otherwise H-covered Si(001)-2×1 with unrebonded SB steps, reaction CH3* + H* → CH4(g) (recombinative desorption) at two neighbouring atoms of a step's edge (Ge-CH3 and Ge-H), 4.73 nm² cell by RPBE//r2SCAN+rVV10 (remark: r2SCAN+rVV10 missed its lab check on barriers; a spin crossing wasn't calculated; a state with two lone dangling bonds may have a lower, spin-polarized form) → activation energy Ea 2.34 eV